Relaxed structures from a DFT study of interstitial H at the coincidence interface of Si-terminated NiSi2(111) with O-terminated α-quartz SiO2(0001)

They can include metastable forms and reference structures, such as a clean host or a free molecule. Learned potentials proposed many of the starting structures, and made any amorphous part.

A slab (HNi37O48Si94), relaxed in r2SCAN with the first 33 atoms held:
180
Lattice="9.52 3.2978 0 -7.616 6.5957 0 0 0 39.83" pbc="T T F"
Si -4.753 6.442 14.971
Si -0.022 7.899 14.964
Si -1.244 3.285 15.147
Si 3.394 4.51 15.31
O 3.27 1.289 15.575
O 0.032 6.485 15.743
O -1.68 4.636 15.944
O 0.027 9.118 16.041
O -0.311 2.35 16.1
O 2.839 5.8 16.13
O -5.038 5.407 16.185
O 3.867 3.497 16.533
Si -0.934 5.776 16.896
Si 3.783 1.877 17.036
Si 0.15 2.378 17.685
Si 2.154 5.787 17.652
Si 0.15 8.963 17.681
Si -5.512 5.615 17.757
Si 5.957 5.669 17.897
Ni -1.815 7.686 18.267
Ni 2.075 1.288 18.502
Ni 4.016 4.518 18.508
Ni 0.282 4.607 18.478
Ni 7.779 4.514 18.612
Ni 2.062 7.893 18.561
Ni -3.65 4.499 18.675
Si 0.188 0.184 19.118
Si 5.871 3.309 19.104
Si 3.953 6.721 19.136
Si 2.116 3.443 19.202
Si -1.652 3.479 19.181
Si -3.659 6.703 19.183
Si 0.157 6.785 19.164
O 6.502 5.01 6.495
O -1.648 6.486 6.516
O 3.005 8.058 6.519
O 1.887 3.216 6.592
O 7.275 3.98 7.469
O 2.559 2.167 7.619
O 3.392 6.954 7.63
O -1.043 5.512 7.652
Si 6.287 5.11 8.093
Si -2.114 6.67 8.055
Si 2.562 8.287 8.058
Si 1.567 3.33 8.174
O -3.588 6.291 8.525
O 1.036 8.227 8.508
O 0.146 2.901 8.767
O 4.923 4.63 8.771
O -2.54 3.003 8.943
O -6.201 6.04 9.006
O -1.562 7.872 8.977
O 2.241 4.489 9.078
Si -4.742 6.312 9.646
Si -0.115 8.203 9.631
Si -1.126 3.187 9.721
Si 3.683 4.715 9.795
O -0.958 4.677 10.321
O 2.786 1.162 10.358
O 7.378 3.029 10.394
O 3.728 6.164 10.501
O -4.405 5.14 10.719
O 0.258 7.03 10.685
O -1.155 2.128 10.943
O 3.83 3.552 10.914
Si -0.328 5.707 11.4
Si 3.158 2.214 11.524
Si 4.382 7.236 11.52
Si 7.893 4.019 11.57
O 0.895 5.061 12.249
O 1.78 2.591 12.297
O 9.178 3.384 12.294
O -1.571 6.13 12.329
O 3.161 7.857 12.351
O 4.248 1.547 12.497
O 5.442 6.535 12.517
O 6.687 4.241 12.637
Si 1.129 3.766 13.206
Si 2.35 8.93 13.215
Si -2.46 7.068 13.275
Si 5.914 5.359 13.522
O -0.34 3.457 13.808
O 1.264 8.057 14.029
O -3.472 6.053 14.057
O -6.124 6.485 14.112
O -1.445 7.942 14.191
O 4.626 4.773 14.311
O 2.151 3.992 14.433
O -2.617 2.595 14.679
Si -1.745 7.785 20.621
Si 0.226 4.539 20.741
Si 4.001 4.474 20.738
Si 2.107 1.245 20.754
Si 7.817 4.53 20.818
Si 2.095 7.833 20.787
Si -3.571 4.545 20.857
Ni 5.907 3.384 21.522
Ni 4.013 6.689 21.531
Ni 0.205 0.142 21.584
Ni -1.669 3.427 21.601
Ni 2.106 3.435 21.613
Ni -3.618 6.733 21.601
Ni 0.175 6.742 21.562
Si 0.215 2.327 22.327
Si 4.004 2.323 22.296
Si -5.521 5.608 22.297
Si -1.698 5.636 22.31
Si 2.085 5.638 22.294
Si 5.924 5.604 22.278
Si 0.198 8.929 22.287
Si 5.896 3.419 23.842
Si 0.2 0.136 23.896
Si -1.69 3.431 23.898
Si 2.108 3.426 23.902
Si -3.607 6.7 23.891
Si 0.203 6.742 23.869
Si 4.001 6.709 23.86
Ni 4.008 2.3 24.62
Ni -5.516 5.59 24.647
Ni -1.68 5.627 24.643
Ni 2.093 5.643 24.646
Ni 5.905 5.621 24.612
Ni 0.188 8.949 24.618
Ni 0.205 2.334 24.665
Si 2.1 1.188 25.402
Si -3.594 4.516 25.406
Si 4 4.516 25.358
Si 7.792 4.552 25.419
Si -1.696 7.825 25.394
Si 2.083 7.831 25.416
Si 0.227 4.535 25.452
Si 3.988 2.246 26.942
Si 0.192 2.327 26.989
Si -1.636 5.633 26.971
Si 5.8 5.68 27.031
Si 0.167 8.97 26.953
Si -5.516 5.468 27.073
Si 2.196 5.684 27.068
Ni 3.993 4.375 27.603
Ni 2.072 1.167 27.683
Ni -3.476 4.573 27.679
Ni 7.786 4.576 27.71
Ni -1.69 7.829 27.692
Ni 1.973 7.885 27.697
Ni 0.244 4.52 27.768
Si -3.606 6.724 28.45
Si 0.165 0.13 28.501
Si 2.113 3.371 28.489
Si 5.899 3.437 28.457
Si 0.19 6.718 28.531
Si -1.683 3.436 28.559
Ni 3.992 6.702 28.57
Si 3.95 4.651 29.874
Si 2.087 1.178 30.027
Si -3.766 4.42 29.993
Si 2.238 7.73 30.035
Si -1.697 7.837 30.039
Si 0.172 4.528 30.135
Si 7.833 4.475 30.051
Ni 5.852 3.457 30.701
Ni -3.62 6.675 30.699
Ni 2.095 3.388 30.758
Ni -7.38 6.663 30.781
Ni 0.177 6.757 30.804
Ni -1.726 3.367 30.882
Ni 3.958 6.596 31.088
Si 3.997 2.19 31.398
Si -5.477 5.611 31.643
Si -1.732 5.672 31.553
Si 0.187 8.946 31.606
Si 0.288 2.22 31.719
Si 1.962 5.625 31.705
Si 5.918 5.613 31.699
Ni 4.084 4.216 32.293
Si -1.579 2.185 33.184
Si 6.354 3.579 33.165
Si 1.737 3.868 33.194
Si -2.629 4.216 33.157
Si 4.463 7.209 33.341
H 3.277 3.74 33.684

A slab (HNi37O48Si94), relaxed in r2SCAN with the first 33 atoms held:
180
Lattice="9.52 3.2978 0 -7.616 6.5957 0 0 0 39.83" pbc="T T F"
Si -4.753 6.442 14.971
Si -0.022 7.899 14.964
Si -1.244 3.285 15.147
Si 3.394 4.51 15.31
O 3.27 1.289 15.575
O 0.032 6.485 15.743
O -1.68 4.636 15.944
O 0.027 9.118 16.041
O -0.311 2.35 16.1
O 2.839 5.8 16.13
O -5.038 5.407 16.185
O 3.867 3.497 16.533
Si -0.934 5.776 16.896
Si 3.783 1.877 17.036
Si 0.15 2.378 17.685
Si 2.154 5.787 17.652
Si 0.15 8.963 17.681
Si -5.512 5.615 17.757
Si 5.957 5.669 17.897
Ni -1.815 7.686 18.267
Ni 2.075 1.288 18.502
Ni 4.016 4.518 18.508
Ni 0.282 4.607 18.478
Ni 7.779 4.514 18.612
Ni 2.062 7.893 18.561
Ni -3.65 4.499 18.675
Si 0.188 0.184 19.118
Si 5.871 3.309 19.104
Si 3.953 6.721 19.136
Si 2.116 3.443 19.202
Si -1.652 3.479 19.181
Si -3.659 6.703 19.183
Si 0.157 6.785 19.164
O 6.502 5.008 6.5
O -1.653 6.469 6.521
O 3 8.054 6.522
O 1.88 3.205 6.595
O 7.271 3.974 7.475
O 2.554 2.159 7.625
O 3.386 6.949 7.633
O -1.046 5.501 7.66
Si 6.283 5.105 8.098
Si -2.118 6.66 8.059
Si 2.557 8.283 8.061
Si 1.561 3.323 8.177
O -3.591 6.282 8.533
O 1.032 8.226 8.511
O 0.141 2.893 8.773
O 4.915 4.628 8.77
O -2.546 2.995 8.952
O -6.205 6.034 9.01
O -1.567 7.866 8.976
O 2.234 4.484 9.078
Si -0.121 8.196 9.632
Si -1.13 3.177 9.728
Si -4.747 6.305 9.652
Si 3.676 4.712 9.794
O -0.964 4.666 10.331
O 2.781 1.155 10.364
O 7.366 3.019 10.4
O 3.719 6.161 10.501
O -4.412 5.134 10.727
O 0.255 7.021 10.682
O -1.155 2.115 10.948
O 3.825 3.549 10.913
Si -0.328 5.7 11.402
Si 3.157 2.209 11.525
Si 4.386 7.221 11.523
Si 7.899 4.004 11.574
O 0.897 5.055 12.248
O 1.782 2.585 12.303
O 9.195 3.36 12.271
O -1.568 6.125 12.335
O 3.178 7.83 12.381
O 4.254 1.545 12.492
O 5.457 6.507 12.499
O 6.709 4.221 12.659
Si 1.13 3.762 13.207
Si 2.357 8.919 13.216
Si -2.459 7.066 13.276
Si 5.922 5.346 13.524
O -0.34 3.454 13.808
O 1.263 8.058 14.03
O -3.473 6.052 14.056
O -6.124 6.485 14.112
O -1.446 7.941 14.193
O 4.628 4.769 14.311
O 2.151 3.994 14.434
O -2.619 2.598 14.682
Si -1.744 7.784 20.621
Si 0.223 4.54 20.74
Si 3.999 4.477 20.738
Si 2.108 1.244 20.753
Si 7.812 4.533 20.817
Si 2.095 7.832 20.788
Si -3.572 4.55 20.857
Ni 5.904 3.383 21.52
Ni 4.014 6.693 21.535
Ni 0.202 0.145 21.576
Ni -1.673 3.429 21.603
Ni 2.103 3.434 21.609
Ni -3.615 6.737 21.609
Ni 0.175 6.741 21.565
Si 0.213 2.329 22.323
Si 4 2.327 22.3
Si -5.524 5.614 22.291
Si -1.698 5.635 22.314
Si 2.086 5.636 22.291
Si 5.923 5.601 22.281
Si 0.197 8.93 22.282
Si 5.891 3.415 23.84
Si 0.197 0.141 23.889
Si -1.7 3.428 23.898
Si 2.104 3.428 23.899
Si -3.606 6.705 23.9
Si 0.201 6.74 23.874
Si 4.002 6.712 23.864
Ni 4.001 2.309 24.627
Ni -5.523 5.603 24.64
Ni 2.097 5.64 24.639
Ni 5.899 5.605 24.617
Ni 0.189 8.954 24.61
Ni 0.199 2.337 24.657
Ni -1.679 5.619 24.654
Si 2.09 1.199 25.409
Si -3.608 4.51 25.384
Si 3.991 4.519 25.383
Si 7.796 4.552 25.424
Si -1.698 7.829 25.379
Si 2.082 7.83 25.407
Si 0.234 4.533 25.455
Si 3.977 2.267 26.948
Si 0.167 8.974 26.947
Si 0.189 2.34 26.988
Si -1.643 5.62 26.985
Si 5.795 5.664 27.039
Si -5.53 5.488 27.065
Si 2.189 5.689 27.065
Ni 3.977 4.389 27.643
Ni -3.512 4.552 27.642
Ni 2.052 1.193 27.692
Ni 7.793 4.575 27.716
Ni -1.691 7.828 27.659
Ni 1.974 7.882 27.675
Ni 0.262 4.524 27.773
Si -3.614 6.724 28.371
Si 0.172 0.12 28.524
Si 5.9 3.421 28.459
Si -1.698 3.456 28.525
Si 0.182 6.735 28.528
Si 2.112 3.378 28.583
Ni 3.973 6.714 28.655
Si 3.952 4.732 29.905
Si -3.796 4.449 29.996
Si 7.861 4.511 30.049
Si 2.207 7.743 30.023
Si -1.711 7.845 30.026
Si 2.097 1.227 30.062
Si 0.192 4.525 30.133
Ni -3.631 6.699 30.549
Ni 5.926 3.459 30.7
Ni -1.729 3.463 30.822
Ni -7.374 6.676 30.802
Ni 0.15 6.753 30.791
Ni 2.088 3.429 30.923
Ni 3.949 6.735 31.23
Si -1.807 5.696 31.572
Si 5.949 5.672 31.565
Si 0.21 8.932 31.608
Si 4.026 2.108 31.724
Si 0.208 2.242 31.683
Si -5.422 5.693 31.735
Si 1.918 5.686 31.705
Ni 4.213 4.294 32.17
Si -1.68 2.445 33.045
Si -3.564 6.66 33.002
Si 6.401 3.699 33.102
Si 2.176 3.914 33.358
Si 3.459 6.134 33.492
H -1.786 3.358 34.209

A slab (Ni37O48Si94), relaxed in r2SCAN with the first 33 atoms held:
179
Lattice="9.52 3.2978 0 -7.616 6.5957 0 0 0 39.83" pbc="T T F"
Si -4.753 6.442 14.971
Si -0.022 7.899 14.964
Si -1.244 3.285 15.147
Si 3.394 4.51 15.31
O 3.27 1.289 15.575
O 0.032 6.485 15.743
O -1.68 4.636 15.944
O 0.027 9.118 16.041
O -0.311 2.35 16.1
O 2.839 5.8 16.13
O -5.038 5.407 16.185
O 3.867 3.497 16.533
Si -0.934 5.776 16.896
Si 3.783 1.877 17.036
Si 0.15 2.378 17.685
Si 2.154 5.787 17.652
Si 0.15 8.963 17.681
Si -5.512 5.615 17.757
Si 5.957 5.669 17.897
Ni -1.815 7.686 18.267
Ni 2.075 1.288 18.502
Ni 4.016 4.518 18.508
Ni 0.282 4.607 18.478
Ni 7.779 4.514 18.612
Ni 2.062 7.893 18.561
Ni -3.65 4.499 18.675
Si 0.188 0.184 19.118
Si 5.871 3.309 19.104
Si 3.953 6.721 19.136
Si 2.116 3.443 19.202
Si -1.652 3.479 19.181
Si -3.659 6.703 19.183
Si 0.157 6.785 19.164
O 6.503 5.005 6.498
O -1.653 6.47 6.519
O 3.001 8.057 6.521
O 1.879 3.209 6.592
O 7.272 3.971 7.473
O 2.553 2.16 7.619
O 3.388 6.951 7.631
O -1.048 5.5 7.657
Si 6.284 5.102 8.097
Si -2.119 6.659 8.057
Si 2.557 8.284 8.06
Si 1.561 3.324 8.174
O -3.592 6.28 8.53
O 1.031 8.223 8.51
O 0.142 2.894 8.771
O 4.916 4.624 8.768
O -2.545 2.992 8.95
O -6.206 6.035 9.011
O -1.567 7.864 8.976
O 2.236 4.483 9.076
Si -0.121 8.195 9.631
Si -1.129 3.176 9.726
Si -4.747 6.307 9.651
Si 3.677 4.713 9.793
O -0.965 4.666 10.328
O 2.785 1.16 10.357
O 7.368 3.019 10.398
O 3.722 6.164 10.495
O -4.413 5.138 10.729
O 0.254 7.02 10.682
O -1.154 2.115 10.947
O 3.825 3.553 10.916
Si -0.328 5.699 11.401
Si 3.159 2.21 11.524
Si 4.386 7.222 11.522
Si 7.9 4.003 11.572
O 0.898 5.052 12.244
O 1.783 2.582 12.304
O 9.196 3.359 12.269
O -1.566 6.123 12.337
O 3.178 7.828 12.381
O 4.256 1.544 12.488
O 5.458 6.506 12.496
O 6.709 4.221 12.657
Si 1.13 3.761 13.206
Si 2.358 8.919 13.215
Si -2.458 7.065 13.275
Si 5.922 5.346 13.523
O -0.339 3.454 13.808
O 1.262 8.058 14.028
O -3.474 6.053 14.056
O -6.124 6.485 14.112
O -1.446 7.941 14.193
O 4.628 4.77 14.311
O 2.152 3.994 14.433
O -2.619 2.598 14.68
Si -1.746 7.783 20.622
Si 0.223 4.537 20.74
Si 3.999 4.476 20.739
Si 2.106 1.243 20.753
Si 7.81 4.53 20.817
Si 2.094 7.832 20.788
Si -3.572 4.549 20.857
Ni 5.902 3.381 21.525
Ni 4.015 6.692 21.533
Ni 0.2 0.144 21.576
Ni -1.672 3.426 21.603
Ni 2.104 3.432 21.61
Ni -3.617 6.736 21.61
Ni 0.175 6.738 21.562
Si 0.213 2.327 22.324
Si 3.998 2.324 22.305
Si -5.526 5.613 22.291
Si -1.699 5.634 22.311
Si 2.086 5.635 22.289
Si 5.922 5.6 22.28
Si 0.197 8.927 22.28
Si 5.89 3.411 23.846
Si 0.194 0.139 23.889
Si -1.699 3.423 23.899
Si 2.104 3.426 23.9
Si -3.61 6.704 23.901
Si 0.199 6.734 23.87
Si 4.002 6.712 23.863
Ni 3.997 2.305 24.635
Ni -5.529 5.602 24.639
Ni -1.684 5.615 24.648
Ni 2.098 5.64 24.634
Ni 5.9 5.604 24.616
Ni 0.188 8.944 24.604
Ni 0.201 2.334 24.659
Si 2.087 1.194 25.422
Si -3.613 4.51 25.377
Si 0.233 4.533 25.448
Si 3.99 4.518 25.381
Si 7.797 4.543 25.416
Si -1.698 7.824 25.379
Si 2.08 7.826 25.414
Si 0.165 8.967 26.945
Si 0.189 2.339 26.993
Si 3.973 2.265 26.959
Si -1.648 5.618 26.982
Si 5.796 5.664 27.042
Si -5.54 5.495 27.069
Si 2.19 5.69 27.064
Ni 3.976 4.392 27.638
Ni -3.525 4.559 27.63
Ni 2.047 1.191 27.71
Ni 7.792 4.566 27.699
Ni -1.693 7.82 27.655
Ni 1.971 7.879 27.686
Ni 0.265 4.53 27.756
Si -3.614 6.722 28.389
Si 0.163 0.119 28.541
Si 5.902 3.417 28.452
Si -1.701 3.457 28.494
Si 0.178 6.732 28.543
Si 2.113 3.382 28.585
Ni 3.974 6.717 28.662
Si 3.968 4.735 29.902
Si -3.798 4.448 29.992
Si 2.209 7.742 30.043
Si -1.71 7.839 30.028
Si 2.084 1.232 30.093
Si 0.197 4.523 30.121
Si 7.851 4.522 30.052
Ni -3.624 6.698 30.569
Ni 5.918 3.454 30.684
Ni 0.23 0.082 30.822
Ni -1.739 3.485 30.751
Ni 0.151 6.746 30.813
Ni 2.08 3.43 30.918
Ni 3.968 6.732 31.24
Si -1.8 5.673 31.614
Si 6.003 5.688 31.634
Si 0.189 8.946 31.603
Si 4.028 2.119 31.742
Si 0.141 2.261 31.709
Si -5.425 5.692 31.743
Si 1.93 5.677 31.715
Ni 4.209 4.306 32.15
Si -3.576 6.662 33.018
Si 6.39 3.773 33.085
Si -1.682 2.872 33.193
Si 2.191 3.885 33.349
Si 3.475 6.124 33.509

A slab (Ni37O48Si94), relaxed in r2SCAN with the first 33 atoms held:
179
Lattice="9.52 3.2978 0 -7.616 6.5957 0 0 0 39.83" pbc="T T F"
Si -4.753 6.442 14.971
Si -0.022 7.899 14.964
Si -1.244 3.285 15.147
Si 3.394 4.51 15.31
O 3.27 1.289 15.575
O 0.032 6.485 15.743
O -1.68 4.636 15.944
O 0.027 9.118 16.041
O -0.311 2.35 16.1
O 2.839 5.8 16.13
O -5.038 5.407 16.185
O 3.867 3.497 16.533
Si -0.934 5.776 16.896
Si 3.783 1.877 17.036
Si 0.15 2.378 17.685
Si 2.154 5.787 17.652
Si 0.15 8.963 17.681
Si -5.512 5.615 17.757
Si 5.957 5.669 17.897
Ni -1.815 7.686 18.267
Ni 2.075 1.288 18.502
Ni 4.016 4.518 18.508
Ni 0.282 4.607 18.478
Ni 7.779 4.514 18.612
Ni 2.062 7.893 18.561
Ni -3.65 4.499 18.675
Si 0.188 0.184 19.118
Si 5.871 3.309 19.104
Si 3.953 6.721 19.136
Si 2.116 3.443 19.202
Si -1.652 3.479 19.181
Si -3.659 6.703 19.183
Si 0.157 6.785 19.164
O 6.504 5.004 6.502
O -1.654 6.469 6.522
O 3 8.058 6.523
O 1.877 3.21 6.594
O 7.272 3.97 7.478
O 2.551 2.16 7.62
O 3.388 6.951 7.632
O -1.049 5.498 7.66
Si 6.283 5.101 8.1
Si -2.12 6.657 8.06
Si 2.556 8.282 8.063
Si 1.56 3.323 8.176
O -3.594 6.279 8.531
O 1.031 8.219 8.512
O 0.141 2.893 8.773
O 4.915 4.624 8.771
O -2.546 2.992 8.954
O -6.208 6.033 9.014
O -1.568 7.861 8.98
O 2.234 4.482 9.079
Si -0.122 8.194 9.634
Si -1.129 3.176 9.729
Si -4.749 6.306 9.653
Si 3.676 4.712 9.796
O -0.964 4.665 10.331
O 2.783 1.16 10.357
O 7.367 3.019 10.398
O 3.721 6.164 10.497
O -4.414 5.139 10.732
O 0.253 7.021 10.687
O -1.154 2.114 10.95
O 3.824 3.553 10.919
Si -0.327 5.697 11.404
Si 3.159 2.208 11.525
Si 4.388 7.22 11.524
Si 7.901 4.001 11.573
O 0.901 5.05 12.245
O 1.784 2.579 12.307
O 9.199 3.354 12.265
O -1.563 6.118 12.343
O 3.182 7.824 12.388
O 4.257 1.54 12.486
O 5.463 6.503 12.493
O 6.712 4.217 12.661
Si 1.131 3.759 13.208
Si 2.359 8.917 13.216
Si -2.458 7.063 13.277
Si 5.924 5.343 13.523
O -0.34 3.453 13.808
O 1.263 8.058 14.029
O -3.473 6.052 14.056
O -6.125 6.486 14.112
O -1.446 7.941 14.194
O 4.627 4.77 14.309
O 2.151 3.992 14.435
O -2.619 2.597 14.682
Si -1.745 7.787 20.621
Si 0.224 4.539 20.741
Si 4.002 4.477 20.738
Si 2.108 1.242 20.754
Si 7.816 4.531 20.818
Si 2.093 7.833 20.788
Si -3.57 4.548 20.857
Ni 5.906 3.387 21.523
Ni 4.012 6.694 21.532
Ni 0.203 0.142 21.584
Ni -1.669 3.427 21.604
Ni 2.106 3.433 21.604
Ni -3.615 6.736 21.604
Ni 0.172 6.741 21.563
Si 0.218 2.328 22.324
Si 4.002 2.326 22.298
Si -5.52 5.613 22.297
Si -1.699 5.634 22.315
Si 2.085 5.635 22.283
Si 5.923 5.607 22.279
Si 0.196 8.929 22.284
Si 5.895 3.424 23.843
Si 0.202 0.134 23.896
Si -1.688 3.429 23.899
Si 2.112 3.423 23.892
Si -3.602 6.704 23.895
Si 0.201 6.74 23.869
Si 4.003 6.715 23.861
Ni 4.009 2.307 24.624
Ni 2.095 5.636 24.627
Ni 5.902 5.626 24.615
Ni 0.184 8.949 24.617
Ni 0.215 2.332 24.661
Ni -5.511 5.601 24.651
Ni -1.679 5.62 24.656
Si 2.106 1.195 25.421
Si -3.6 4.518 25.416
Si 3.997 4.521 25.363
Si 7.796 4.557 25.404
Si -1.7 7.824 25.395
Si 2.087 7.826 25.391
Si 0.234 4.532 25.451
Si 3.987 2.263 26.946
Si 0.162 8.969 26.947
Si 0.207 2.334 26.984
Si -1.641 5.629 26.981
Si 2.19 5.678 27.044
Si 5.804 5.685 27.031
Si -5.514 5.483 27.076
Ni 3.99 4.396 27.615
Ni 2.082 1.188 27.715
Ni -3.487 4.575 27.696
Ni 7.793 4.584 27.689
Ni -1.7 7.828 27.692
Ni 1.979 7.87 27.654
Ni 0.255 4.519 27.772
Si 5.909 3.443 28.444
Si 0.162 0.12 28.452
Si -1.683 3.439 28.539
Si 2.131 3.389 28.543
Si -3.602 6.726 28.48
Si 0.186 6.729 28.505
Ni 3.996 6.713 28.635
Si 3.984 4.689 29.889
Si -3.753 4.411 30.028
Si 7.85 4.494 30.032
Si 2.221 7.708 29.98
Si -1.711 7.851 30.044
Si 2.12 1.212 30.059
Si 0.18 4.523 30.118
Ni 5.91 3.469 30.677
Ni -7.377 6.644 30.705
Ni -3.618 6.673 30.752
Ni 0.16 6.758 30.771
Ni -1.707 3.379 30.857
Ni 2.108 3.442 30.859
Ni 3.932 6.648 31.185
Si 4.028 2.181 31.522
Si -5.528 5.605 31.527
Si -1.704 5.652 31.549
Si 0.289 2.194 31.588
Si 0.205 8.942 31.554
Si 1.897 5.669 31.692
Si 5.961 5.716 31.799
Ni 4.243 4.279 32.222
Si 6.447 3.61 33.128
Si -1.424 2.228 33.168
Si -2.563 4.208 33.211
Si 2.164 3.927 33.331
Si 3.449 6.15 33.478

A slab (Ni37O48Si94), relaxed in r2SCAN with the first 33 atoms held:
179
Lattice="9.52 3.2978 0 -7.616 6.5957 0 0 0 39.83" pbc="T T F"
Si -4.753 6.442 14.971
Si -0.022 7.899 14.964
Si -1.244 3.285 15.147
Si 3.394 4.51 15.31
O 3.27 1.289 15.575
O 0.032 6.485 15.743
O -1.68 4.636 15.944
O 0.027 9.118 16.041
O -0.311 2.35 16.1
O 2.839 5.8 16.13
O -5.038 5.407 16.185
O 3.867 3.497 16.533
Si -0.934 5.776 16.896
Si 3.783 1.877 17.036
Si 0.15 2.378 17.685
Si 2.154 5.787 17.652
Si 0.15 8.963 17.681
Si -5.512 5.615 17.757
Si 5.957 5.669 17.897
Ni -1.815 7.686 18.267
Ni 2.075 1.288 18.502
Ni 4.016 4.518 18.508
Ni 0.282 4.607 18.478
Ni 7.779 4.514 18.612
Ni 2.062 7.893 18.561
Ni -3.65 4.499 18.675
Si 0.188 0.184 19.118
Si 5.871 3.309 19.104
Si 3.953 6.721 19.136
Si 2.116 3.443 19.202
Si -1.652 3.479 19.181
Si -3.659 6.703 19.183
Si 0.157 6.785 19.164
O 6.504 5.008 6.498
O -1.657 6.464 6.518
O 2.999 8.059 6.519
O 1.876 3.207 6.592
O 7.268 3.971 7.473
O 2.55 2.159 7.619
O 3.387 6.953 7.628
O -1.05 5.497 7.658
Si 6.28 5.102 8.096
Si -2.121 6.656 8.057
Si 2.556 8.284 8.059
Si 1.557 3.322 8.173
O -3.593 6.277 8.532
O 1.03 8.223 8.508
O 0.137 2.891 8.769
O 4.91 4.625 8.763
O -2.549 2.99 8.954
O -6.208 6.035 9.01
O -1.569 7.863 8.972
O 2.23 4.483 9.075
Si -0.123 8.193 9.628
Si -1.131 3.173 9.727
Si -4.75 6.305 9.652
Si 3.672 4.713 9.791
O -0.967 4.662 10.329
O 2.784 1.158 10.358
O 7.364 3.017 10.397
O 3.717 6.164 10.493
O -4.417 5.136 10.73
O 0.252 7.017 10.677
O -1.154 2.111 10.947
O 3.823 3.552 10.913
Si -0.33 5.697 11.4
Si 3.158 2.21 11.523
Si 4.388 7.216 11.522
Si 7.903 3.997 11.571
O 0.897 5.052 12.244
O 1.783 2.583 12.303
O 9.204 3.348 12.257
O -1.568 6.124 12.335
O 3.187 7.817 12.395
O 4.256 1.545 12.488
O 5.465 6.494 12.485
O 6.718 4.212 12.664
Si 1.13 3.761 13.206
Si 2.361 8.915 13.215
Si -2.459 7.066 13.275
Si 5.926 5.34 13.522
O -0.34 3.454 13.808
O 1.261 8.059 14.027
O -3.474 6.053 14.054
O -6.125 6.486 14.112
O -1.446 7.94 14.193
O 4.629 4.769 14.31
O 2.152 3.994 14.432
O -2.619 2.599 14.68
Si -1.747 7.787 20.621
Si 0.225 4.535 20.74
Si 4.003 4.476 20.739
Si 2.105 1.245 20.752
Si 7.811 4.531 20.817
Si 2.095 7.832 20.787
Si -3.568 4.55 20.857
Ni 5.903 3.383 21.532
Ni 4.017 6.695 21.53
Ni 0.199 0.144 21.578
Ni -1.667 3.426 21.606
Ni 2.107 3.436 21.611
Ni -3.619 6.739 21.605
Ni 0.173 6.738 21.555
Si 0.219 2.325 22.326
Si 3.999 2.324 22.31
Si -5.524 5.616 22.293
Si -1.7 5.636 22.309
Si 2.087 5.64 22.285
Si 5.924 5.605 22.278
Si 0.198 8.924 22.282
Si 0.194 0.135 23.89
Si -1.686 3.424 23.902
Si 2.11 3.432 23.901
Si 5.892 3.416 23.852
Si -3.61 6.71 23.895
Si 0.196 6.734 23.863
Si 4.006 6.721 23.86
Ni 3.998 2.308 24.643
Ni -5.525 5.609 24.641
Ni -1.686 5.618 24.643
Ni 5.907 5.62 24.615
Ni 2.098 5.656 24.627
Ni 0.184 8.931 24.611
Ni 0.219 2.327 24.667
Si -3.613 4.522 25.391
Si 0.235 4.536 25.431
Si 3.994 4.529 25.361
Si 7.803 4.538 25.391
Si -1.706 7.82 25.391
Si 2.088 7.836 25.425
Si 2.101 1.189 25.451
Si 0.171 8.95 26.947
Si 0.215 2.322 26.996
Si 3.982 2.266 26.969
Si -1.652 5.626 26.97
Si 2.195 5.706 27.05
Si 5.813 5.687 27.029
Si -5.524 5.516 27.073
Ni 3.987 4.419 27.603
Ni 0.266 4.526 27.728
Ni 7.806 4.549 27.663
Ni -3.524 4.593 27.654
Ni -1.705 7.814 27.676
Ni 1.994 7.898 27.712
Ni 2.08 1.189 27.766
Si -1.704 3.431 28.433
Si 5.903 3.433 28.42
Si -3.601 6.717 28.517
Si 0.188 6.725 28.505
Si 0.168 0.142 28.553
Si 2.134 3.402 28.557
Ni 3.992 6.731 28.691
Si 3.998 4.717 29.86
Si -3.743 4.441 30.016
Si 7.861 4.464 30.028
Si -1.695 7.829 30.028
Si 0.16 4.497 30.067
Si 2.265 7.725 30.062
Si 2.129 1.24 30.155
Ni 5.917 3.464 30.632
Ni -1.757 3.346 30.653
Ni 0.225 0.083 30.849
Ni -3.575 6.69 30.786
Ni 0.174 6.722 30.766
Ni 2.074 3.452 30.863
Ni 4.059 6.675 31.267
Si -1.714 5.516 31.573
Si -5.48 5.683 31.645
Si 1.94 5.651 31.632
Si 0.167 8.911 31.574
Si 0.134 2.311 31.662
Si 4.219 2.116 31.772
Si 6.103 5.571 31.963
Ni 4.153 4.307 32.063
Si 6.098 3.262 33.066
Si -1.65 3.546 33.077
Si 2.129 3.772 33.293
Si -4.566 4.317 33.346
Si 3.345 5.883 33.511
